We ran GGA-PBEsol on CuAgHgSnSe2Te2 (C2) (+1.6% biaxial strain in the (010) plane, other dimensions held) and found that its lowest zone-center optical phonon frequency (negative if imaginary) is 26.83 cm-1.